Within hybrid DFT (HSE06), the Ag$_2$V$_3$S$_6$Se (10-10) surface [P-62m, #189] (slab thickness = 4.7 Å) (remark: doubtful: it includes the strain energy of another functional's geometry) is found to have a specific surface energy of 0.9 J m⁻². Within rev-vdW-DF2, the Ta$_{\mathrm{Pd}}$ (q = 0) defect in Ta$_2$Pd [Fmmm, #69] (Ta-rich limit, 27-atom supercell) (remark: doubtful: it includes the strain energy of another functional's geometry) is found to have an E$_{form}$ of 1.0 eV. nickel(II) selenide (NiSe) [P-3m1, #164] was studied in hybrid DFT (HSE06) (remark: doubtful: it includes the strain energy of another functional's geometry), where its ΔE$_f$ equals -0.2 eV per atom. Measurements on NiSe (phase not stated) find a formation enthalpy of -14.7 kcal/mol (precipitated). Within DFT (PBEsol), the Mo$_2$Ru$_3$Ni (11-20) surface [P3m1, #156] (slab thickness = 6.8 Å) is found to have a work function φ of 4.3 eV. the Sc$_4$GeO$_8$ (110) surface [C2/m, #12] (slab thickness = 8.9 Å) was studied in hybrid DFT (HSE06), where its electron affinity equals 1.5 eV. Within hybrid DFT (HSE06), the (101) surface of BaMgAu [P4/nmm] (4.0 Å film) (remark: doubtful: it includes the strain energy of another functional's geometry) is found to have a specific surface energy of 0.6 J m⁻². Within PET-OMAD-S (machine-learned potential), the Zr$_{\mathrm{Ta}}$ defect in Ta$_2$Nb$_4$Si$_5$ [C2/c, #15] (1-in-8 replacement) is found to have a substitutional energy of -0.1 eV. Within r²SCAN+rVV10, GaPbIO6 [P312] is found to have a harmonic mean of the directional hole effective masses of 0.640 m₀. Within DFT (r2SCAN), the BaNi$_2$SnSb (100) surface [P4/nmm, #129] (slab thickness = 4.5 Å) is found to have a specific surface energy of 0.7 J m⁻². Si substituting for P (site 1 of 6) in In2GaP3 [Cm] (5.56% Si) was studied in TASK, where its calculated widest DOS gap near the Fermi level E$_F$ equals 1.817 eV and its calculated E$_{gap}$ (HOMO-LUMO) equals 0.000 eV. Within SOGGA, As substituting for Se (site 3 of 3) in Ta2Se3Te [P-6m2] (1 in 18) (remark: doubtful: it includes the strain energy of another functional's geometry) is found to have a substitutional energy of 1.7 eV. The V$_{\mathrm{Mn}}$ (q = 0) defect in Mg$_3$MnN$_3$ [Cmcm, #63] (pure-element reservoirs, 28-atom supercell) was studied in DFT (r2SCAN), where its E$_{form}$ equals 5.1 eV.